With DFT-PBE, we obtain for tetragonal PbZrO2Se (P4/mmm) (pressure: 7.5 GPa) (remark: without LO-TO splitting) a highest Γ-point phonon frequency of 448 cm^-1.
With DFT-PBE, we obtain for C (Fd-3m) (remark: without LO-TO splitting) a highest Γ-point phonon frequency of 1291 cm^-1. Experiment gives it a highest zone-centre phonon of 1332 cm⁻¹ (diamond, single crystal, Raman).
With DFT-PBE, we obtain for hexagonal WMoCo6 (P-6m2) a formation energy from the elements of -0.08 eV per atom.
With DFT-PBE, we obtain for monoclinic Mg5CuO6 (C2/m) a volumetric mass density of 4.036 g/cm^3, a mean nearest-neighbour distance of 2.067 Å, a unit-cell parameter a of 15.49 Å, a cell parameter along the b axis of 3.035 Å, a c lattice constant of 5.167 Å and a β angle of the conventional unit cell of 107.8 deg.
Calculations on cubic BaSrHf2O6 (Fm-3m) with DFT-PBE (remark: without LO-TO splitting) yield a highest Γ-point phonon frequency of 816 cm^-1.
With DFT-PBEsol, we obtain for trigonal Ge5Si3 (P3m1) (uniaxially strained by -1.6% along [11-20]) a unit-cell parameter a of 3.942 Å, a c lattice constant of 12.96 Å, a volumetric mass density of 4.304 g/cm^3, a mean nearest-neighbour distance of 2.394 Å, a minimum first-shell distance around Ge of 2.398 Å and a distance from Ge to its farthest first-shell neighbor of 2.470 Å.
Calculations on cubic Ti4Co7Ge6 (Im-3m) with DFT-r2SCAN yield a cell volume per atom of 12.9 Å3/atom.
Calculations on trigonal MnVPSb (P3m1) (pressure: 2 GPa) with MACE-MPA-0 (machine-learned potential) yield a cell volume per atom of 15.5 Å3/atom.